Computed values

MACE-MPA-0 (machine-learned potential) run on ZrHf3Se2S2Te4 (space group Cm, #8) (remark: doubtful: it includes the strain energy of another functional's geometry) finished: mixing enthalpy with respect to Cm Hf3ZrSe4Te4 and Cm Hf3ZrS4Te4 = -2.055 meV/atom